Computed values

Formula  Symmetry  System  Functional  Remark  Energy of the lowest plasmon for the best-conducting or the mean polarisation [eV]
Fe₂Mn₃Si₃  P6₃/mcm, hexagonal  -  r2SCAN, for the best-conducting or the mean polarisation  above a zero of ε1 at 1.06 eV that is too damped to count  20.12
Ru₂ThGe₂  I4/mmm, tetragonal  -  r2SCAN, for the best-conducting or the mean polarisation  above a zero of ε1 at 1.74 eV that is too damped to count  16.35
Zr5Al3N  P63/mcm  -  r2SCAN, for the best-conducting or the mean polarisation  above a zero of ε1 at 1.12 eV that is too damped to count  16.05
BiHg₈  I4/mmm, tetragonal  -  r2SCAN+rVV10, for the best-conducting or the mean polarisation  above a zero of ε1 at 0.70 eV that is too damped to count  9.14
Pu2Si3  Fmmm  wavelength: 555, thickness: 200  r2SCAN, for the best-conducting or the mean polarisation  -  15.50
2H-NbTe2  P63/mmc  -  r2SCAN, for the best-conducting or the mean polarisation  above a zero of ε1 at 0.74 eV that is too damped to count  6.97
In₂BiTe₃  P3̄m1, trigonal  -  r2SCAN+rVV10, for the best-conducting or the mean polarisation  above a zero of ε1 at 0.79 eV that is too damped to count  14.19
Pr₂SbO₂  I4/mmm, tetragonal  wavelength: 555, thickness: 200  PBEsol, for the best-conducting or the mean polarisation  -  1.92